{"formula": "T′-La2CuO4", "case": "Ca substitutional on Cu, on 1 of 5 sublattice sites", "xc": "vdW-DF2", "remark": "doubtful: it includes the strain energy of another functional's geometry", "substitution energy [eV]": -4.46}
{"formula": "tetragonal LiAgAl2Se4", "sg": "I-42m", "case": "Hg substitutional on Ag, on 1 of 5 sublattice sites", "xc": "MACE-MPA-0 (machine-learned potential)", "substitution energy [eV]": 0.60}
{"formula": "rhombohedral InGa2B2As5", "sg": "R3m", "case": "Al substitutional on B (site 2 of 2), on 1 of 8 sublattice sites", "xc": "GGA-PBEsol", "substitution energy [eV]": -1.87}
{"formula": "orthorhombic In2GaAl4P7", "sg": "Imm2", "case": "Cd substitutional on In, on 1 of 4 sublattice sites", "xc": "GGA-PBEsol", "substitution energy [eV]": 1.01}
{"formula": "monoclinic SnGe5C2", "sg": "Cm", "case": "Si substitutional on C (next to 2 Ge and 2 Sn), on 1 of 8 sublattice sites", "xc": "HSE", "remark": "doubtful: it includes the strain energy of another functional's geometry", "substitution energy [eV]": -0.74}
{"formula": "6R-CaSi2", "sg": "R-3m", "case": "Na substitutional on Ca, on 1 of 8 sublattice sites", "xc": "LAK", "remark": "doubtful: it includes the strain energy of another functional's geometry", "substitution energy [eV]": 0.94}
{"formula": "tetragonal Nb2Pt9Au", "sg": "P4/mmm", "case": "Ta substitutional on Nb, on 1 of 8 sublattice sites", "xc": "r²SCAN", "substitution energy [eV]": -0.24}
{"formula": "Sr3ZnPtO6", "sg": "R-3c", "case": "B substituting for Zn, 1 in 4", "xc": "r2SCAN+rVV10", "substitution energy [eV]": 1.16}
{"formula": "hexagonal Nb2BGe", "sg": "P63/mmc", "case": "Ga substitutional on Ge, on 1 of 8 sublattice sites", "xc": "optPBE-vdW", "remark": "doubtful", "substitution energy [eV]": 0.20}
{"formula": "tetragonal La2AgAl7", "sg": "P4mm", "case": "Pb substitutional on Al (site 4 of 5), on 1 of 28 sublattice sites", "xc": "r²SCAN", "substitution energy [eV]": 1.01}
{"formula": "orthorhombic LaMnO3", "sg": "Pnma", "case": "Ni substitutional on Mn, on 1 of 8 sublattice sites", "xc": "r²SCAN", "substitution energy [eV]": 1.78}
{"formula": "rhombohedral Ti2VMoC4", "sg": "R3m", "case": "Nb substitutional on Ti (site 1 of 2), on 1 of 8 sublattice sites", "xc": "SevenNet-0 (machine-learned potential)", "remark": "doubtful: the cells may differ in a second way, such as a distortion that only some of them made, so their differences needn't come from the stated change", "substitution energy [eV]": 0.47}